Simulation summary

SevenNet-l3i5+D3(BJ) (machine-learned potential) run on GaIn3Te3Se, two-dimensional crystal finished: energy of mixing from In3GaSe4 and In3GaTe4 as such sheets = 12.71 meV/atom